Computed values

With LAK + defect scattering theory, we obtain for off-center C on Al's site in Al3Ir (P63/mmc) (the 2b Al site) (remark: not checked against measurements; the lattice has imaginary phonons in one or more functionals; a host atom left its site as it relaxed; may depend on the cell's size) a Δρ0,avg/c in the dilute limit of 60.1 μΩ cm per at.%. With r2SCAN with semicore states, we obtain for a Zn atom (bonded to 4 O at 1.92 to 2.09 Å) in amorphous phase of In-Ga-Zn-O with 1:1:2 cation stoichiometry (defect-free, quenched sample 4) (remark: such values missed their lab check; a learned potential made the glass) a ⁶⁷Zn quadrupole coupling constant (C_Q) of 33.4 MHz.